Simulation summary

## K3Cu8S6 [C2/m]
DFT-r2SCAN results
3p orbital population per K atom (occupied states): 6.0
occupied K 3p band center relative to the Fermi level: -14.53 eV
3d orbital population per Cu atom (occupied states): 9.7
occupied Cu 3d band center relative to the Fermi level: -2.46 eV
3p orbital population per S atom (occupied states): 5.0
occupied S 3p band center relative to the Fermi level: -3.88 eV

## CoNiPd2As2 [Ibam]
DFT-r2SCAN results
4s orbital population per As atom (occupied states): 1.6
occupied As 4s band center relative to the Fermi level: -12.73 eV
4p orbital population per As atom (occupied states): 3.6
occupied As 4p band center relative to the Fermi level: -5.44 eV

## ordered In0.5Ga0.5F2 [C2/c]
r²SCAN+rVV10 results
4p orbital population per Ga atom (occupied states): 0.6
normalized first moment of the occupied Ga 4p projected density of states about the VBM: -6.30 eV
2p orbital population per F atom (occupied states): 5.5
normalized first moment of the occupied F 2p projected density of states about the VBM: -5.02 eV

## Dy3Se4 [I-43d]
DFT-r2SCAN results
5d orbital population per Dy atom (occupied states): 2.0
4p orbital population per Se atom (occupied states): 4.6
occupied Se 4p band center relative to the Fermi level: -4.94 eV

## PtH14C10O4 [P-1]
r²SCAN+rVV10 results
2p orbital population per O atom (occupied states): 4.6
normalized first moment of the occupied O 2p projected density of states about the VBM: -5.23 eV

## CeY2N3 [P-3m1]
DFT-r2SCAN results
5d orbital population per Ce atom (occupied states): 1.6
occupied Ce 5d band center relative to the Fermi level: -3.17 eV
4f orbital population per Ce atom (occupied states): 1.0
occupied Ce 4f band center relative to the Fermi level: -1.16 eV
4d orbital population per Y atom (occupied states): 1.4
occupied Y 4d band center relative to the Fermi level: -3.03 eV

## UB2O6 [C2/c]
r²SCAN+rVV10 results
6d orbital population per U atom (occupied states): 1.6
normalized first moment of the occupied U 6d projected density of states about the VBM: -2.97 eV
5f orbital population per U atom (occupied states): 2.6
normalized first moment of the occupied U 5f projected density of states about the VBM: -1.43 eV
2p orbital population per B atom (occupied states): 1.1
normalized first moment of the occupied B 2p projected density of states about the VBM: -5.02 eV

## FeCrO2Cl2 [Pmm2]
r²SCAN+U+rVV10 results
3d orbital population per Fe atom (occupied states): 5.7
normalized first moment of the occupied Fe 3d projected density of states about the VBM: -6.55 eV
3d orbital population per Cr atom (occupied states): 4.1
normalized first moment of the occupied Cr 3d projected density of states about the VBM: -2.56 eV
2p orbital population per O atom (occupied states): 5.1
normalized first moment of the occupied O 2p projected density of states about the VBM: -3.92 eV

## La7Co2Ga2 [Cmmm]
DFT-r2SCAN results
5d orbital population per La atom (occupied states): 2.3
occupied La 5d band center relative to the Fermi level: -1.43 eV
4f orbital population per La atom (occupied states): 0.2
occupied La 4f band center relative to the Fermi level: -1.19 eV
3d orbital population per Co atom (occupied states): 7.9
occupied Co 3d band center relative to the Fermi level: -1.67 eV

## Li14Mn2Se9 [P-3]
DFT-r2SCAN results
3d orbital population per Mn atom (occupied states): 5.4
normalized first moment of the occupied Mn 3d projected density of states about the VBM: -2.36 eV
4p orbital population per Se atom (occupied states): 5.3
normalized first moment of the occupied Se 4p projected density of states about the VBM: -1.91 eV

## Zr5Si2Sb [I4/mcm]
DFT-r2SCAN results
4d orbital population per Zr atom (occupied states): 3.2
occupied Zr 4d band center relative to the Fermi level: -1.60 eV
3p orbital population per Si atom (occupied states): 2.9
occupied Si 3p band center relative to the Fermi level: -2.87 eV
5s orbital population per Sb atom (occupied states): 1.4
occupied Sb 5s band center relative to the Fermi level: -10.10 eV

## Sc8CN3S4 [R-3m]
DFT-r2SCAN results
3d orbital population per Sc atom (occupied states): 1.6
occupied Sc 3d band center relative to the Fermi level: -3.58 eV
2p orbital population per C atom (occupied states): 3.5
occupied C 2p band center relative to the Fermi level: -2.70 eV
2p orbital population per N atom (occupied states): 4.3
occupied N 2p band center relative to the Fermi level: -4.17 eV

## Ca3LaNi2 [C2/m]
r²SCAN+rVV10 results
5d orbital population per La atom (occupied states): 2.7
occupied La 5d band center relative to the Fermi level: -1.52 eV
4f orbital population per La atom (occupied states): 0.2
occupied La 4f band center relative to the Fermi level: -1.51 eV
3d orbital population per Ni atom (occupied states): 9.0
occupied Ni 3d band center relative to the Fermi level: -1.78 eV

## Sc4Hf3TiN8 [R-3m]
DFT-r2SCAN results
2p orbital population per N atom (occupied states): 4.2
occupied N 2p band center relative to the Fermi level: -4.93 eV

## Sr2NiPd4Sn3 [P-4m2]
DFT-r2SCAN results
5p orbital population per Sn atom (occupied states): 3.0
occupied Sn 5p band center relative to the Fermi level: -2.76 eV

## La2Pd2Ga [P4/mbm]
DFT-r2SCAN results
5d orbital population per La atom (occupied states): 2.1
occupied La 5d band center relative to the Fermi level: -2.35 eV
4f orbital population per La atom (occupied states): 0.2
occupied La 4f band center relative to the Fermi level: -2.10 eV
4d orbital population per Pd atom (occupied states): 9.2
occupied Pd 4d band center relative to the Fermi level: -3.43 eV